Within GGA-PBEsol, RbLiMgTe$_2$ (I-4m2) is found to have a B$_0$ of 19 GPa. t-hafnium oxide (-1% [110] uniaxial strain) was studied in DD-r2SCANH+SOC, where its computed direct gap E$_g$,dir equals 7.187 eV. When unstrained HfO2 (phase not stated) is measured, the smallest direct gap is 5.9 eV. Within rVV10, Ag$_2$HfBr$_4$Cl$_2$ (C2/m) is found to have a reciprocal of the direction-averaged inverse hole effective mass of 1.059 m_0, a highest Γ-point phonon frequency of the simulation cell of 274.0 1/cm and an energy of mixing ΔE$_{mix}$ (reference states: Ag$_2$HfCl$_6$ and Ag$_2$HfBr$_6$, both in space group P-31m) of -3.352 meV atom⁻¹. Within r2SCAN+SOC, ZrAgIn (P6$_3$/mmc) is found to have an atomic volume of 20.4 A^3/atom. Within MACE-MPA-0+D3(BJ) (machine-learned potential), Rb$_2$InLaI$_6$ (R3) (pressurized to 1 GPa) (remark: doubtful: it relaxed to a cell whose proportions differ from the given one's by over 8%; without LO-TO splitting) is found to have a highest optical phonon frequency at Γ of 137 1/cm. NiAuAgIn$_2$ (P3m1) was studied in HSE06 hybrid DFT, where its computed VBM–CBM gap equals 0.00 eV. Within GGA-PBEsol, vanadium digermanide (VGe$_2$) (P6$_2$22) is found to have an atomic volume of 14.2 A^3/atom. Within SevenNet-0 (machine-learned potential), In3GaP3As (Amm2) (remark: without LO-TO splitting) is found to have a highest optical phonon frequency at Γ of 323 1/cm. spinel Sc$_2$MgSe$_4$ was studied in GGA-PBEsol, where its softest optical mode frequency at q = 0 (negative if unstable) equals 60.78 1/cm, its orientation-averaged phonon thermal conductivity at 300 K equals 5.398 W m⁻¹ K⁻¹ and its directionally averaged lattice thermal conductivity at 300 K without isotope scattering equals 5.471 W m⁻¹ K⁻¹. Within DFT-LDA, BaPt$_4$O$_8$ (R-3m) is found to have a formation energy of -1.13 eV atom⁻¹. Within GGA-PBEsol, PtPd$_3$ (P-6m2) (in the PtAu$_3$ lattice) is found to have a computed VBM–CBM gap of 0.00 eV. Within HSE06+BSE, monoclinic zirconia (pressurized to 10 GPa) is found to have an index of refraction n at a wavelength of 589 nm accounting for electron-hole attraction of 2.330. Experiment gives ZrO2 (baddeleyite, P21/c) at ambient pressure a refractive index of 2.2 (at 589 nm). PtBr$_2$ClI (C2/m) was studied in DFT-LDA (remark: doubtful: it includes the strain energy of another functional's geometry), where its formation energy equals -0.58 eV atom⁻¹. tetragonal AgScGeO4 (I-4) was studied in r2SCAN meta-GGA, where its conduction-band effective mass equals 0.55 m_0. Within r2SCAN meta-GGA, YCoC2 (Amm2) is found to have a polycrystalline shear wave velocity of 4.146 km/s and a θ$_D$ from the mean sound velocity of 600.1 K. Within TM, Ag$_3$WO$_3$F$_3$ (R3) is found to have a computed VBM–CBM gap of 1.41 eV.